Formula  Symmetry  System  Functional  Remark  Result
Mg3ZnCd2S3Se3  P31m, No. 157  -  DFT-PBE  -  hole eff. mass (directional harmonic avg.) 0.361 m₀
BeZn3S4  P-43m, No. 215  -  PBE+U  -  hole eff. mass (directional harmonic avg.) 0.465 m₀; ΔH_mix relative to BeS (F-43m) and ZnS (F-43m) 22.97 meV atom⁻¹
Cd3ZnHgSeTe4  C222, No. 21  -  DFT-PBE  doubtful: it relaxed to a cell whose proportions differ from the given one's by over 8%  hole eff. mass (directional harmonic avg.) 0.072 m₀; ΔH_mix relative to Cd3Hg2SeTe4 (I-4m2) and Cd3Zn2SeTe4 (I-4m2) 0.319 meV atom⁻¹
In3GaSe3S  Cm, No. 8  free-standing 2D crystal, 2 ML  r²SCAN+D3(BJ)  -  hole eff. mass (directional harmonic avg.) 2.771 m₀
LaYAg2W4O16  C2, No. 5  -  DFT-r2SCAN  doubtful  hole eff. mass (directional harmonic avg.) 3.106 m₀
LaScTa2O8  C222  -  AM05  doubtful  hole eff. mass (directional harmonic avg.) 2.105 m₀
BaSrAu4O8  I-4, No. 82  -  DFT (LDA)  doubtful  hole eff. mass (directional harmonic avg.) 2.680 m₀
Sb6SSe4Te4  Cm, No. 8  free-standing 2D crystal, 2 ML  DFT (LDA)  -  hole eff. mass (directional harmonic avg.) 0.450 m₀
In2TeSe  R3m  sheet, 2 layers  PBE+D4  -  hole eff. mass (directional harmonic avg.) 1.553 m₀
SnSi3O8  C2, No. 5  -  PBE+D3  doubtful  hole eff. mass (directional harmonic avg.) 4.088 m₀
γ-InSe  R3m, No. 160  free-standing 2D crystal, 2 ML  PBE+D3(BJ)  doubtful  hole eff. mass (directional harmonic avg.) 2.274 m₀
YInSSe2  R3m, No. 160  free-standing 2D crystal, 3 ML  GLLB-SC  -  hole eff. mass (directional harmonic avg.) 0.700 m₀